First-principles data

Calculations on zincblende gallium(III) nitride (space group F-43m) (+1.5% strain applied along the [111] axis) with GW (G0W0@PBE) yield a calculated band gap of 2.59 eV. In experiments on unstrained GaN (β, F-43m), the band gap is 3.23 eV (300 K, direct).

With HSEsol, we obtain for ScInN2 (space group P3m1) a calculated band gap of 2.21 eV.

Calculations on Cd2Bi (space group P6/mmm) with LDA (remark: doubtful) yield a DOS within ~0.2 eV of E_F of 0.555 states/eV per atom.

With LDA, we obtain for TlInI2 (space group P4/mmm) a formation energy of -0.85 eV atom⁻¹.

Calculations on TiCoNiSi6 (space group P3m1) with PBEsol yield a volume of 13.9 Å³ per atom.

Calculations on Pb3Ti2SnO9 (space group Pm) (-0.8% strain applied along the [010] axis) with MACE-MPA-0 (machine-learned potential) yield a volume of 14.7 Å³ per atom.

Calculations on ordered Cs0.75Rb1.25O (space group R3m) with RPBE yield an electron effective mass of 0.39 m_e.

Calculations on dicobalt germanide (space group Pnma) with PW91 yield a DOS within ~0.4 eV of E_F of 1.014 states/eV per atom, a spin polarization ratio near the Fermi energy of -36.85 % and a largest single-site spin moment (m_max) of 0.828 Bohr magnetons.